According to r2SCAN, the (100) surface of ordered Mn2Ga0.5Al2.5 (C2/m) (11.8 Å thick film) has a work function Φ of 4.57 eV.
At the v2-sregTM level, the (100) surface of CoTiGeSi (Pmn2_1) (3.8 Å thick film) shows a work function Φ of 4.68 eV.
At the r2SCAN level, the (100) surface of Ni3GeSe4 (I-42m) (10.7 Å thick film) shows a work function Φ of 4.90 eV.
According to WC, the (110) surface of RhFe2Ti (F-43m) (8.3 Å thick film) (remark: doubtful) has a work function Φ of 4.59 eV.
At the MGGAC level, the (10-10) surface of dihafnium selenide (P6_3/mmc) (11.8 Å thick film) shows a work function Φ of 4.23 eV.
According to HSE06, the (100) surface of AlCu8 (I4/mmm) (7.6 Å thick film) has a work function Φ of 4.39 eV.
According to r2SCAN, the (110) surface of BiPd2 (Cmc2_1) (10.1 Å thick film) has a work function Φ of 4.30 eV.
According to mBEEF, a film, in (110) orientation, of NiCo4 (slab thickness ca. 8 Å, Miller indices {210} referred to the underlying cubic lattice) has a work function Φ of 4.30 eV.
At the r2SCAN level, a film, in (10-10) orientation, of Ti2WO6 (thickness ≈ 13 Å, indices referred to the ordered cell, Nb substituted for the outermost Ti) shows a work function Φ of 3.25 eV.
At the r2SCAN+SOC level, the (0001) surface of Pt6Y2P (R-3m) (22.7 Å thick film) shows a work function Φ of 4.75 eV.
According to HSEsol, a (10-10) film of Mg5Bi (about 8 Å thick ({11-20} on the underlying hexagonal axes), with Cd for the outermost Mg) has a work function Φ of 3.79 eV.
At the LDA level, the (100) surface of NiHfGe2 (Pmn2_1) (7.8 Å thick film) shows a work function Φ of 4.30 eV.
At the r2SCAN level, the (100) surface of SnIr2Sr2 (C2/c) (9.9 Å thick film) shows a work function Φ of 2.99 eV.
According to r2SCAN, the (101) surface of SrFe2P2 (I4/mmm) (7.1 Å film) (remark: doubtful) has a work function Φ of 4.37 eV.
At the vdW-DF2 level, the (001) surface of PdRu6Nb5 (Immm) (19.1 Å thick film) shows a work function Φ of 4.83 eV.
At the PBEsol level, the (10-11) surface of tin sesquiselenide (R-3c) (8.7 Å thick film) shows a work function Φ of 5.14 eV.
According to HSE06, the (110) surface of ZnRuSc4 (P4/mmm) (9.1 Å thick film) has a work function Φ of 3.73 eV.
According to r2SCAN+rVV10, the (100) surface of SnAu (Pnma) (4.3 Å thick film) has a work function Φ of 4.48 eV.
At the r2SCAN level, the (11-20) surface of Cu7Pd2 (P-31m) (4.5 Å thick film) shows a work function Φ of 4.69 eV.
According to HSE06, the (10-10) surface of Ca2Au3Zn6 (P-62m) (6.6 Å film) has a work function Φ of 3.61 eV.
At the r2SCAN level, a film, in (001) orientation, of CuPt2 (around 11 angstroms thick, outermost platinum swapped out for aluminum) shows a work function Φ of 4.61 eV.
At the r2SCAN level, the (010) surface of FeSbSe (P2_1/c) (9.0 Å thick film) shows a work function Φ of 4.69 eV.
According to HISS, the (101) surface of InTlF3 (I4/mmm) (12.7 Å thick film) (remark: doubtful) has a work function Φ of 4.27 eV.
According to HISS, the (11-20) surface of YAgAl4Ge2 (R-3m) (4.2 Å film) has a work function Φ of 4.23 eV.